Computed values

| Crystal | System | Method | Result |
|---|---|---|---|
| reaction intermediate for cleavage of the In–O bond in InCl2(H2O)-OIn(OH)2(H2O) (In2O3 cluster model) by H3PO4 in aqueous solution | 3 further explicit waters, etchant at 1 mol/L, a path on which the metal first binds the new group; at this point: with the bond whole and a new group other than water on the metal | B3LYP-D4/C-PCM | d(In–O) for the bond to the leaving group 2.194 Å |
| gas-phase reaction In(CH3O)F2 + CH3OH → In(CH3O)2F + HF | - | ωB97X-D3(BJ) | In-O distance (new bond, first product) 1.95 Å; Mayer bond order of the new In-O bond in the first product 1.01; charge on In in the first product from Hirshfeld population analysis 0.86 e; H-F distance (new bond, second product) 0.93 Å; H–F Mayer bond order in the second product (new bond) 0.97 |
| gas-phase reaction InCl3 + CH3CH2OH → In(CH3CH2O)Cl2 + HCl | - | ωB97X-D3(BJ) | In-O distance (new bond, first product) 1.95 Å; Mayer bond order of the new In-O bond in the first product 1.00; charge on In in the first product from Hirshfeld population analysis 0.70 e; H-Cl distance (new bond, second product) 1.28 Å; H–Cl Mayer bond order in the second product (new bond) 0.99 |